Computed values

[optB86b-vdW] Hf₂Mn₃Fe (R3̄m), [0001] axis strained uniaxially by +1%: DOS near EF (about ±0.2 eV) = 0.979 states/eV per atom, spin polarization P close to the Fermi level = -0.18 %, highest spin moment of any atom = 1.436 μB
[r²SCAN+D3(BJ)] Sn₃GeS₂Se₆ (P3m1), ε = +2.4% along [11̄00], all other strain components zero: lowest zone-center optical phonon frequency (negative if imaginary) = 14.69 cm⁻¹
[HSE06] Ca₂AuBi (Fm3̄m), -0.75% (001) biaxial strain: lowest zone-center optical phonon frequency (negative if imaginary) = 37.89 cm⁻¹
[HSE06] LaTiNi₂ (Amm2): E_f = -0.1 eV atom⁻¹
[PBEsol] BaCaGa₄O₈ (Imm2), at 10 GPa: static dielectric constant κ = 10
[HSE06] Y₃Ga₂InN₆ (C2/m): E_f = -0.8 eV atom⁻¹
[HSE06] Ga₅AlP₂Sb₄ (P3m1): average volume per atom = 26 Å3/atom
[TM] Mo₂GeN (P6₃/mmc): E_f = -0.2 eV atom⁻¹
[TASK] YLuPSbO₈ (I4̄m2) (remark: doubtful): hole eff. mass (directional harmonic avg.) = 5.312 mₑ
[PBEsol] Pb₅SSe₂Te₂ (R3m) (remark: without LO-TO splitting): highest phonon wavenumber at q = 0 (without LO–TO splitting) = 193 cm⁻¹
[HSE06] ordered PdIn₀.₅Al₀.₅ (Fm3̄m) (remark: doubtful: it includes the strain energy of another functional's geometry): E_f = -0.8 eV atom⁻¹
[PET-OMat-S (machine-learned potential)] NiPd₃Si₈ (Pm3̄m): polycrystalline shear modulus in the Voigt-Reuss-Hill approximation = 11.11 GPa, Young's modulus (Voigt–Reuss–Hill average) = 32.40 GPa, highest zone-center phonon frequency of the computed cell = 341.9 cm⁻¹, alloy formation enthalpy from the Fm3̄m parent compounds NiSi₂ and PdSi₂ = 6.137 meV per atom, Hill-averaged Poisson ratio = 0.458, isotropic aggregate VP = 5.167 km s⁻¹